[rev-vdW-DF2] the reaction Ru(acac)3* → Ru(CH3C(O)CHC(CH2)O)(acac)2* + H* on Ru(10-15) precovered with 10.6 B per nm², 1.69 nm² cell, acac: acetylacetonate (remark: this method missed its lab check on clean surfaces' barriers; the surface itself rearranges; the program warned about an electronic state; the search may have missed a lower arrangement of the layer): activation barrier from the adsorbed reactant = 0.46 eV
[HSE06 on r2SCAN geometries] amorphous InGaZnO_x (In/Ga/Zn molar ratio 1/4/1), O atom (bonded to 1 In and 2 Ga at 1.78 to 2.17 Å), defect-free, quenched sample 7 (remark: such values missed their lab check; a learned potential made the glass): quadrupole coupling C_Q of ¹⁷O = 5.20 MHz
[r2SCAN+rVV10] low-cristobalite SiO2(101) (single-silanol coverage: 4.9 nm⁻²), band of the Mo-N stretch of N bonded to two C and Mo (3 modes per cell) at the reacting site after the step O-H* + Mo(NMe2)4 → O-Mo(NMe2)3* + HNMe2, 1.6 nm² cell (remark: not checked against measurements; the product may have lower forms; less sure, as it couples to atoms that were held): infrared intensity (per cell, field normal to the surface) = 12 km/mol
[r2SCAN+rVV10 on rescaled rev-vdW-DF2 geometries] single Sc-for-Ni substitution 1.4 Å under the terminating Al plane of NiAl(100) (remark: the same calculation in rev-vdW-DF2 missed its lab check on pure metals; metastable, as a structure with a displaced host atom lies lower): segregation energy (from the like site 4.3 Å deep, negative if this site is favored) = -0.84 eV
[HSE06 ΔSCF on r2SCAN+rVV10 geometries] hydroxyl-covered β-Ga2O3(010) slab with 5.8 terminal and 5.8 bridging OH per nm² of surface, C atom (bonded to H and 2 O) of intact adsorbed HCOOH, coverage 0.73 per nm² (remark: not checked against measurements; partly dissociated, with a bond stretched by over 18%; at best metastable, as a reacted form is lower; less sure, as electrons probably drifted into a level that the hole pulls down): core-level C 1s binding-energy shift (relative to C bonded to H and 2 O in gaseous HCOOH) = -1.23 eV
[r2SCAN+rVV10] aniline adsorbed on AlN(0001), with three F for every four top Al atoms, coverage 1.00 per nm², intact (remark: the slab has an unscreened polarization field; a bond of the surface opens): deformation energy of the surface = 2.11 eV, deformation energy of the adsorbate = 0.27 eV, interaction energy of the deformed adsorbate and surface = -5.99 eV, nonlocal dispersion term of the adsorption energy = -0.55 eV
[DD-PBE0 on HSE06 geometries] monoclinic zirconium oxide, Si–Y defect pair (Si_Zr–Y_Zr), charge 0, spin 1/2, about C1 symmetry, nucleus: Zr with 7 O at 2.03 to 2.28 Å, 4.24 Å from the atom with the most spin (remark: a lower, rearranged state exists): quadrupole coupling eQVzz/h of ⁹¹Zr = 25.3 MHz, net spin on the atom (in its Voronoi cell) = 0.010 electrons
[r2SCAN+rVV10] tetragonal P42/nmc HfO2 with Mg and Ta substituting 3.12% and 6.25% of the cations, respectively, stress-free, one quasi-random Hf29Ta2MgO64 cell (remark: not checked against measurements; the tetragonal cell is distorted, and is tetragonal only on average; the cell is held, and may deform if free): mean optical permittivity = 4.76
[DFT-r2SCAN] Ga substituting for Ru in amorphous Ru50Ti50, mean over sites (remark: not checked against measurements; a learned potential made the glass; sites were chosen for an easy hop of the host's atom): binding energy to a neighbouring Ru vacancy (positive if they attract) = -0.07 eV, barrier to hop into a neighbouring Ru vacancy = 0.51 eV
[DFT-r2SCAN] Cu at the bcc W Σ9 (114)[1-10] symmetric tilt GB, one solute atom per 0.85 nm² (remark: not checked against measurements): free-surface segregation energy from a substitutional site in bulk W (negative if bound) (solute left where the cleavage finds it) = -2.18 eV
[rev-vdW-DF2//r2SCAN+rVV10] NH2/NH-terminated β-Si3N4(0001) (6.0 NH2/nm², 6.0 NH/nm²), etch step (*N)2HfF2 + HF(g) + H2O(g) → (*N)HfF3 + *NH + H2O(g) (HF breaking the Hf-N back bond, with H2O as the proton's relay; once the site has reacted with 1 HF; Hf in place of the reacting Si atom; the site also has a dative bond to *NH; the site also has a dative bond to *NH2), 1.50 nm² cell (remark: not checked against measurements; other bonds change too): reaction energy (from the separated reactants to the separated products, at the best site found) = -1.38 eV
[DFT-HSE06] an O vacancy with added S near the interface of HfO2/SiO2 on Si(001), 0.1 Å into the amorphous SiO2 from interface 1, the upper (001) face of Si against SiO2 (remark: one site in one model; includes a wider rearrangement of the stack; not checked against measurements): passivation reaction energy (negative if exothermic) exchanging atoms with orthorhombic S8 (Fermi level at mid-gap of Si) = -0.86 eV, passivation reaction energy (negative if exothermic) from H2S, releasing H2 (Fermi level at mid-gap of Si) = -0.44 eV
[transition-state theory with Eckart tunneling on PW6B95-D3(BJ)//ωB97X-D3(BJ)] homogeneous gas-phase protolytic reaction between Ti(CH3)Cl3 and N2H4 producing Ti(NH2NH)Cl3 and CH4 (remark: the same calculation in ωB97M-V missed its lab check on rates): log10 of the rate constant in cm³ molecule⁻¹ s⁻¹ (100 °C, high-pressure limit) = -18.0, log10 of the rate constant in cm³ molecule⁻¹ s⁻¹ (200 °C, high-pressure limit) = -17.4, log10 of the rate constant in cm³ molecule⁻¹ s⁻¹ (300 °C, high-pressure limit) = -17.0, log10 of the rate constant in cm³ molecule⁻¹ s⁻¹ (400 °C, high-pressure limit) = -16.6
[r2SCAN with HSE06 band edges] α-Al2O3 (R-3c), C on O's site (remark: a charge may not be stable; the carriers may be the host's own; a further charge may be stable): highest stable charge = 6 e
[a mean-field microkinetic model on r2SCAN+rVV10//rev-vdW-DF2 (worse than guessing on published processes)] thermal ALD of TiSi on Si-terminated TiSi(210) (axes b < c < a) from Ti(CH3)2Cp2, then Si3H8, doses: 10 Pa for 2 s then 100 Pa for 10 s, with 5 s purges (remark: this model missed its lab check; growth from the precursor alone may be false; the model has no sink for the precursor's carbon, so any that stays limits growth; no growth of TiSi, with solid SiC favoured; that may be false, as this functional puts deposition too far uphill): net Si growth per cycle (100 °C) = 0.00 atoms/nm², net Ti growth per cycle (100 °C) = 0.00 atoms/nm², net Si growth per cycle (200 °C) = 0.00 atoms/nm², net Ti growth per cycle (200 °C) = 0.00 atoms/nm², net Si growth per cycle (400 °C) = 0.00 atoms/nm², net Ti growth per cycle (400 °C) = 0.00 atoms/nm²
[r2SCAN+rVV10] clean Ir(111), surface Ir atom (bonded to 9 Ir, and to C of the adsorbate; 0.2 Å above the adsorbate-free surface's top heavy atom; one of 2 alike) beside reacted GaEt3 (split into C2H5Ga (on Ir) and 2 × C2H5 (on Ir)), coverage 0.98 per nm² (remark: other products may be lower): shortest bond length Ir-Ir = 2.70 Å, longest bond length Ir-Ir = 2.79 Å, bond length Ir-C (to the adsorbate) = 2.13 Å